YIrSn in P-62m was studied in r2SCAN+rVV10, where its current spin polarization P (majority minus minority) equals 0.0 %, its √⟨v_F²⟩ equals 3.60 10⁵ m/s, its minimum plasma energy ħω_p over all directions equals 2.86 eV, its resistivity–MFP product equals 18.4 10⁻¹⁶ Ω m², its resistivity–mean free path product along the most favorable axis equals 11.7 10⁻¹⁶ Ω m² and its resistivity scaling figure of merit ρ_0 × λ (worst axis) equals 25.8 10⁻¹⁶ Ω m².
NbRh2B2 in P4/mbm, tetragonal was studied in r2SCAN, where its current spin polarization P (majority minus minority) equals 0.0 %, its minimum plasma energy ħω_p over all directions equals 3.95 eV, its maximum plasma frequency over all directions equals 4.59 eV, its resistivity–MFP product equals 10.9 10⁻¹⁶ Ω m², its resistivity–mean free path product along the most favorable axis equals 9.5 10⁻¹⁶ Ω m² and its resistivity scaling figure of merit ρ_0 × λ (worst axis) equals 11.8 10⁻¹⁶ Ω m².
Ni2GeP5 in C2/m, monoclinic was studied in r2SCAN, where its current spin polarization P (majority minus minority) equals 0.0 %, its minimum plasma energy ħω_p over all directions equals 1.88 eV, its maximum plasma frequency over all directions equals 3.24 eV, its resistivity–MFP product equals 26.2 10⁻¹⁶ Ω m², its resistivity–mean free path product along the most favorable axis equals 17.3 10⁻¹⁶ Ω m² and its resistivity scaling figure of merit ρ_0 × λ (worst axis) equals 43.5 10⁻¹⁶ Ω m².
Within r2SCAN+rVV10, Na3N in R-3m, rhombohedral is found to have a current spin polarization P (majority minus minority) of 0.0 %, a √⟨v_F²⟩ of 8.71 10⁵ m/s, a minimum plasma energy ħω_p over all directions of 0.15 eV, a resistivity–MFP product of 21.3 10⁻¹⁶ Ω m², a resistivity–mean free path product along the most favorable axis of 14.2 10⁻¹⁶ Ω m² and a maximum plasma frequency over all directions of 5.60 eV.
ScRuGe in P-62m, hexagonal was studied in r2SCAN, where its current spin polarization P (majority minus minority) equals 0.0 %, its minimum plasma energy ħω_p over all directions equals 0.66 eV, its maximum plasma frequency over all directions equals 4.88 eV, its resistivity–MFP product equals 27.3 10⁻¹⁶ Ω m², its resistivity–mean free path product along the most favorable axis equals 9.5 10⁻¹⁶ Ω m² and its resistivity scaling figure of merit ρ_0 × λ (worst axis) equals 508.8 10⁻¹⁶ Ω m².
Within r2SCAN+rVV10, NaAg5Se in P4/nmm is found to have a current spin polarization P (majority minus minority) of 0.0 %, a √⟨v_F²⟩ of 8.36 10⁵ m/s, a minimum plasma energy ħω_p over all directions of 1.65 eV, a resistivity–MFP product of 26.2 10⁻¹⁶ Ω m², a resistivity–mean free path product along the most favorable axis of 19.1 10⁻¹⁶ Ω m² and a resistivity scaling figure of merit ρ_0 × λ (worst axis) of 101.4 10⁻¹⁶ Ω m².
Within r2SCAN, USc2C3 in Immm, orthorhombic is found to have a current spin polarization P (majority minus minority) of 0.0 %.
Within r2SCAN+rVV10, ThAs2 in I4/mmm, tetragonal is found to have a current spin polarization P (majority minus minority) of 0.0 %.
Within r2SCAN, Ca2LaPd2 in R-3, rhombohedral is found to have a current spin polarization P (majority minus minority) of 0.0 %, a minimum plasma energy ħω_p over all directions of 1.85 eV, a maximum plasma frequency over all directions of 2.03 eV, a resistivity–MFP product of 34.8 10⁻¹⁶ Ω m², a resistivity–mean free path product along the most favorable axis of 32.7 10⁻¹⁶ Ω m² and a resistivity scaling figure of merit ρ_0 × λ (worst axis) of 36.0 10⁻¹⁶ Ω m².
Zr3Ru2Rh4B6 in P1 was studied in r2SCAN, where its current spin polarization P (majority minus minority) equals 8 %, its minimum plasma energy ħω_p over all directions equals 1.23 eV, its maximum plasma frequency over all directions equals 2.05 eV, its resistivity–MFP product equals 30.4 10⁻¹⁶ Ω m², its resistivity–mean free path product along the most favorable axis equals 20.0 10⁻¹⁶ Ω m² and its resistivity scaling figure of merit ρ_0 × λ (worst axis) equals 45.8 10⁻¹⁶ Ω m².
Na3Y4Ir2I6 in Pm, monoclinic was studied in r2SCAN+rVV10, where its current spin polarization P (majority minus minority) equals 0.0 %, its √⟨v_F²⟩ equals 3.64 10⁵ m/s, its minimum plasma energy ħω_p over all directions equals 0.07 eV, its resistivity–MFP product equals 47.0 10⁻¹⁶ Ω m², its resistivity–mean free path product along the most favorable axis equals 30.9 10⁻¹⁶ Ω m² and its maximum plasma frequency over all directions equals 2.46 eV.
Hf6CoAl2 in P-62m, hexagonal was studied in r2SCAN, where its current spin polarization P (majority minus minority) equals 0.0 %, its minimum plasma energy ħω_p over all directions equals 1.98 eV, its maximum plasma frequency over all directions equals 5.57 eV, its resistivity–MFP product equals 13.3 10⁻¹⁶ Ω m², its resistivity–mean free path product along the most favorable axis equals 6.4 10⁻¹⁶ Ω m² and its resistivity scaling figure of merit ρ_0 × λ (worst axis) equals 28.8 10⁻¹⁶ Ω m².
Within r2SCAN+rVV10, AcRh3Ga2 in P6/mmm, hexagonal is found to have a current spin polarization P (majority minus minority) of 0.0 %, a √⟨v_F²⟩ of 6.15 10⁵ m/s, a minimum plasma energy ħω_p over all directions of 3.50 eV, a resistivity–MFP product of 11.7 10⁻¹⁶ Ω m², a resistivity–mean free path product along the most favorable axis of 5.7 10⁻¹⁶ Ω m² and a resistivity scaling figure of merit ρ_0 × λ (worst axis) of 24.4 10⁻¹⁶ Ω m².
Sc3RhC4 in Immm was studied in r2SCAN+rVV10, where its current spin polarization P (majority minus minority) equals 0.0 %, its √⟨v_F²⟩ equals 4.29 10⁵ m/s, its minimum plasma energy ħω_p over all directions equals 1.47 eV, its resistivity–MFP product equals 17.9 10⁻¹⁶ Ω m², its resistivity–mean free path product along the most favorable axis equals 11.7 10⁻¹⁶ Ω m² and its resistivity scaling figure of merit ρ_0 × λ (worst axis) equals 91.4 10⁻¹⁶ Ω m².
Within r2SCAN, CaHgSn in P63mc is found to have a current spin polarization P (majority minus minority) of 0.0 %, a minimum plasma energy ħω_p over all directions of 1.09 eV, a maximum plasma frequency over all directions of 1.71 eV, a resistivity–MFP product of 103.1 10⁻¹⁶ Ω m², a resistivity–mean free path product along the most favorable axis of 85.3 10⁻¹⁶ Ω m² and a resistivity scaling figure of merit ρ_0 × λ (worst axis) of 177.2 10⁻¹⁶ Ω m².
Within r2SCAN, Cu3S8 in R-3 is found to have a current spin polarization P (majority minus minority) of 0.0 %.